Simulation summary

Task: estimate the r2SCAN+rVV10 result for Fm-3m TiC(100) on Fm-3m Cu(100), fit 2.
Answer: interfacial work of separation 2.37 J/m2, shortest interatomic distance across the interface 2.03 angstrom and contact potential difference Φ(TiC) − Φ(Cu) -0.0282 eV